DFT results

Formula & Symmetry & Case & Theory & Remark & Result & experimental value \\
\hline
beta-TeI & - & selenium substituting for tellurium (5-fold site), 1 in every 12 substituted & HSE06+D3(BJ) & - & calculated widest gap near the Fermi level 1.319 eV; calculated gap between filled and empty levels 1.319 eV & undoped TeI (β, C2/m): band gap 0.78 eV (single crystal, thermal gap from conductivity, electrical conductivity vs temperature) \\
intermetallic IrCo$_{2}$Ga & F-43m, #216 & manganese substituting for cobalt (next to 4 Co and 4 Ir), 1 in every 16 substituted & optPBE-vdW & doubtful & net spin moment of the cell 26.45 μB & - \\